DFT-r2SCAN gives Ga segregated at the Σ5 (310)[001] symmetric tilt grain boundary in fcc Al (solute on the roomiest Al site, 1.01 nm² of boundary per solute atom) (remark: this method missed its lab check) a ΔE_seg (bulk Al substitutional reference, negative = exothermic segregation) of -0.18 eV.